Formula & Symmetry & Case & Method & Remark & Result \\
\hline
h-boron nitride & - & point defect Ta_i, dopant-favourable growth limit, μ_Ta − μ_Ta(elemental) = -0.92 eV & r2SCAN+rVV10 with HSE06 band edges & a lower state may be missing; not checked against measurements & energy of formation for net charge +1 with the electron chemical potential at the VBM 3.82 eV; energy of formation for net charge 0 with the electron chemical potential at the VBM 6.83 eV; energy of formation for net charge -1 with the electron chemical potential at the VBM 11.38 eV; defect formation energy with EF halfway between the VBM and CBM 6.58 eV \\
ordered Ga0.125Al0.875N & Cm, monoclinic & point defect Cd_Ga, alloy with ordered site occupancies, growth conditions best suited to forming the defect, μ_Cd − μ_Cd(elemental) = 0 eV, μ_Ga − μ_Ga(elemental) = -0.27 eV & r2SCAN with HSE06 band edges + a polaron self-interaction correction & not converged with the cell's size; not checked against measurements & energy of formation for net charge 0 with the electron chemical potential at the VBM 4.19 eV \\